Q: What does HISS+SOC give for the (100) surface of Tl2HgGeTe4 (space group I-42m) (12.5 Å film)?
A: The electron affinity (EA) is 4.59 eV.

Task: estimate the DFT (r2SCAN) result for the (001) surface plane of monoclinic silica (space group P21/c) (4.1 Å slab).
Answer: electron affinity (EA) 2.27 eV
When SiO2 (amorphous) is measured, the electron affinity is 0.9 eV (298 K).

Q: What does DFT (r2SCAN) give for the (100) surface plane of orthorhombic Hg2CdSeTe2 (space group Imm2) (11.3 Å slab)?
A: The electron affinity (EA) is 4.50 eV.

Q: What does DFT (r2SCAN) give for the (001) surface plane of orthorhombic barium chromate (space group Cmcm) (15.9 Å slab)?
A: The electron affinity (EA) is 4.57 eV.

Task: estimate the WC result for the (110) surface of FeF2 (space group C2/m) (3.7 Å film) (remark: not the ground state).
Answer: electron affinity (EA) 4.86 eV

Q: What does DFT (r2SCAN) give for the (100) surface plane of orthorhombic MnZn2N3 (manganese zinc nitride) (space group Cmc21) (14.1 Å slab) (remark: not the ground state)?
A: The electron affinity (EA) is 4.36 eV.

Q: What does DFT (r2SCAN) give for a 2D form of In4TeSe2S?
A: The electron affinity (EA) is 4.24 eV.

Task: estimate the optB86b-vdW result for the (11-20) surface of Ca2Cu2PAs (space group P-6m2) (4.1 Å film).
Answer: electron affinity (EA) 3.21 eV